First-principles data

According to PBEsol+DMFT, the C_i (q = 0) defect in Al3Co2Si in No. 227 (24-atom cell) has a largest lasting moment of a d shell in the paramagnet of 0.076 μB and a largest instantaneous moment of a d shell of 1.322 μB. According to Stillinger-Weber (force field), Cd5HgTe6 in No. 5 has a lowest optical phonon at the zone centre (negative if imaginary) of 56.28 cm⁻¹. At the PET-OMat-S (machine-learned potential) level, ordered PbS0.2Se0.4Te0.4 in No. 71 shows a volume of 31.6 Å³/atom. According to DFT (PBEsol), the F_i (q = 0) defect in IrO6Sc2 in No. 136 (36-atom cell, from the pure elements) has a defect formation energy of -0.79 eV. According to r2SCAN+SOC, Ti3AlC in Pm-3m has a density of states within about 0.4 eV of the Fermi level of 0.637 states/eV per atom. At the DFT (PBEsol) level, the C_N defect in NbO-type molybdenum mononitride (1 in 12) shows a substitution energy of 2.49 eV. According to MACE-MPA-0 (machine-learned potential), Sc5Pd4Al in P4/mmm has a bulk modulus of 90 GPa. At the PET-OMAD-S (machine-learned potential) level, zirconium(IV) telluride in No. 12 shows a volume of 25.6 Å³/atom.